{"formula": "2H-AlP", "case": "(10-10) facet, 10.0 Å film", "xc": "PBE+D3(BJ)", "ionization potential [eV]": 5.70}
{"formula": "intermetallic La3ScIn2", "sg": "P-3m1", "xc": "PBE", "volume [Å³ per atom]": 30.9}
{"formula": "Hf2TiGeO8", "sg": "P1", "xc": "MACE-MPA-0+D3(BJ) (machine-learned potential)", "energy of mixing from HfTiO4 and HfGeO4 in the Pc structure [meV/atom]": 5.716}
{"formula": "intermetallic ZrIr3", "case": "(111) slab, about 9 Å thick", "xc": "PBEsol", "density of states within about 0.2 eV of the Fermi level [states/eV per atom]": 1.131}